crystal, case, theory, remark, result
amorphous InGaZnO4, "O atom (bonded to 1 In and 2 Ga at 1.84 to 2.12 Å), defect-free, quenched sample 8", HSE06 on r2SCAN geometries, such values missed their lab check; a learned potential made the glass, quadrupole coupling C_Q of ¹⁷O -4.09 MHz
(2×1)-reconstructed Si(100) with one Cl on every dimer atom after Cl→F exchange of 1.7 per nm², 1.18 nm² supercell, r2SCAN+rVV10, -, mean Bader charge (added F bonded to 1 Si) -0.87 e; mean F-Si bond length (added F bonded to 1 Si) 1.602 Å
Ni at the Σ7 (21-30)[0001] symmetric tilt grain boundary in hcp Ru, one solute atom per 0.61 nm², RPBE, only its sign in r2SCAN was checked against measurements; the host has moments that may be an artifact, Rice-Wang change in the work of separation per solute atom (negative if embrittling) (solute at its most stable site on either fracture surface) -0.42 eV
a shorted capacitor of tetragonal (P4mm) BaTiO3 (001) between Rh(001) electrodes, "16 cation planes thick, ending in TiO2 below and BaO above, fcc Rh strained to fit the film, abrupt single-domain model, polarized toward the top interface", RPBE on r2SCAN+rVV10 geometries, not checked against measurements, out-of-plane electric field in the film (negative if it opposes the polarization) 1.0 MV/cm
OH-terminated α-cristobalite SiO2(101) bearing 4.9 single Si–OH groups per square nanometer, "C atom (in C3H10N, which has no bond to the surface; bonded to 2 H, N and C) of reacted HNEtMe (turned into C3H10N (with H from the slab, with no bond to the surface)), adsorption density 0.61 nm⁻²", PBEsol ΔSCF on r2SCAN+rVV10 geometries, "its lab check passed, but had no case like this; other products may be lower", "core-level C 1s binding energy (from the vacuum level of the adsorbate-free surface, calibrated to one measured line) 292.07 eV"
clean (10-10)-oriented AlN surface, "C atom (in CH3Ga; bonded to 3 H and Ga) of reacted GaMe3 (split into CH3Ga (on Al and N) and 2 × CH3 (on Al)), adsorption density 1.08 nm⁻²", r2SCAN ΔSCF on r2SCAN+rVV10 geometries, "its lab check passed, but had no case like this; other products may be lower", "core-level C 1s binding energy (from the vacuum level of the adsorbate-free surface, calibrated to one measured line) 289.50 eV"
CdI2-type HfS2, "B interstitial defect (B_i), atoms exchanged with reservoirs of the pure elements", DFT-HSE06, a lower state may be missing; the guest may have taken a host atom's site; not converged with the cell's size; not checked against measurements, formation energy with Fermi level in mid gap 1.20 eV; most stable charge with Fermi level in mid gap 3 e; formation energy with Fermi level at valence band top (charge +3) -1.55 eV
SiMe3Cl adsorbed on bare α-Al2O3(0001), associative (non-dissociative) adsorption at 0.73 nm⁻², rev-vdW-DF2//r2SCAN+rVV10, "not checked against measurements; at best metastable, as a reacted form is lower in r2SCAN+rVV10", adsorption energy (negative if bound) -1.01 eV